Formula & Space group & Theory & Aggregate compressional wave velocity V$_P$ [km/s] & v$_t$ (polycrystal) [km/s] & Elastic Debye temperature θ$_D$ [K] & experimental value \\
\hline
MgBeZn$_2$Te$_4$ & Pm, No. 6 & GGA-PBEsol & 3.900 & 2.072 & 228.0 & - \\
rock-salt cadmium sulphide & - & r²SCAN & 4.761 & 2.558 & 311.9 & CdS (hexagonal, point group 6mm, P63mc): longitudinal speed of sound 4500 m/s (single crystal, extensional mode), transverse speed of sound 1800 m/s (single crystal, shear mode); CdS (wurtzite, P63mc): Debye temperature 219 K (0 K) \\
NaTl$_2$AlF$_6$ & Fm$\bar{3}$m, No. 225 & PET-MAD-S 1.6 (machine-learned potential) & 3.490 & 1.816 & 249.4 & - \\
CaPtSi & P2$_1$3, No. 198 & SevenNet-l3i5 (machine-learned potential) & 3.684 & 1.128 & 137.1 & - \\
ordered In$_{0.6}$Al$_{0.4}$P$_{0.8}$As$_{0.2}$ & C2, No. 5 & GGA-PBEsol & 5.360 & 2.939 & 339.5 & - \\
ordered Na$_{0.5}$Li$_{0.5}$Ag$_2$Cl$_3$ & Cmmm, No. 65 & GGA-PBEsol & 3.655 & 1.519 & 188.4 & - \\
Cu$_2$Al$_4$AsPSe$_4$ & C222, No. 21 & BEEF-vdW & 5.138 & 2.790 & 328.1 & - \\
TaV$_2$N$_3$ & R32, No. 155 & GGA-PBEsol & 8.419 & 5.095 & 800.5 & - \\
La$_2$CuNiRu$_2$Ge$_4$ & C222, No. 21 & GGA-PBEsol & 4.755 & 2.503 & 319.1 & - \\
Pt3Al & Pm-3m & EAM (force field) & 4.390 & 1.895 & 258.4 & - \\
WMn$_2$Si & Fm$\bar{3}$m, No. 225 & PET-OMat-S (machine-learned potential) & 6.302 & 3.340 & 483.0 & - \\
Mg$_6$NiO$_8$ & Fm$\bar{3}$m, No. 225 & GGA-PBEsol & 8.733 & 5.314 & 820.1 & - \\
Ba$_2$Sr$_6$Au & Fm$\bar{3}$m, No. 225 & GGA-PBEsol & 2.453 & 1.289 & 116.3 & - \\
normal spinel Mg2SnO4 & Fd-3m & MACE-MPA-0 (machine-learned potential) & 7.103 & 3.789 & 556.3 & longitudinal speed of sound 6.83 km/s (spinel, polycrystal), transverse speed of sound 3.91 km/s (spinel, polycrystal) \\
MgZrRuRh & F$\bar{4}$3m, No. 216 & SevenNet-0 (machine-learned potential) & 5.113 & 2.220 & 293.4 & - \\
SrCa5HfO8 & Immm & GGA-PBEsol & 6.650 & 3.937 & 529.9 & - \\